Within VASP (PBEsol with hybrid band edges), GaAs with 35% AlAs, doped with 10^19 cm⁻³ Be, grown at 875 °C with anion share 0.3 is found to have a log₁₀(p/cm⁻³) of 18.99, a log₁₀(compensating charge density/cm⁻³) of 16.83 and a supersaturation (μ − μ$_{sat}$) of -0.164 eV.

GaAs, doped with 10^17.3 cm⁻³ Be, grown at 500 °C with anion share 0.65 was studied in our DFT code (r²SCAN), where its log₁₀(p/cm⁻³) equals 17.27, its acceptor binding energy equals 0.0202 eV and its supersaturation (μ − μ$_{sat}$) equals -0.958 eV.